crystal  space group  theory  formation energy [eV per atom]  measured
Fe4BeB  P4/nbm  r2SCAN meta-GGA  -0.18  -
orthorhombic ScCuBaTe<sub>3</sub>  Cmcm  r2SCAN meta-GGA  -1.36  -
trigonal Cd<sub>4</sub>I<sub>5</sub>Cl  P3m1  r²SCAN+rVV10  -0.71  -
tetragonal Ir<sub>2</sub>SrGe<sub>2</sub>  I4/mmm  r2SCAN meta-GGA  -0.72  -
monoclinic GeTa<sub>2</sub>O<sub>6</sub>  C2/c  GGA-PBE  -2.47  -
hexagonal Be<sub>3</sub>W<sub>2</sub>Si  P6<sub>3</sub>/mmc  r2SCAN meta-GGA  -0.29  -
rhombohedral YbEuPCl  R3m  r2SCAN meta-GGA  -1.92  -
tetragonal Be<sub>5</sub>Co<sub>4</sub>V  P4/mmm  r2SCAN meta-GGA  -0.16  -
orthorhombic HoCs<sub>5</sub>Te<sub>4</sub>  Pmmn  GGA-PBE  -1.15  -
NbRh3  Pm-3m  r2SCAN meta-GGA  -0.57  -
tetragonal AuCl  P4<sub>2</sub>/ncm  r²SCAN+D4  -0.31  AuCl (I41/amd): formation enthalpy -35.2 kJ/mol, or -0.182 eV/atom (298 K)
tetragonal VTl<sub>2</sub>NaS<sub>4</sub>  I-42m  r2SCAN meta-GGA  -0.89  -